| compound | symmetry | case | functional | result |
|---|---|---|---|---|
| W2Rh2C | R-3m | (0001) in-plane biaxial strain of -0.75% | DFT-PBEsol | atomic volume 13 A^3/atom |
| MoGeSi | I4mm | -0.75% [001] uniaxial strain | DFT-PBEsol | average strain perpendicular to the loading direction 0.144 % |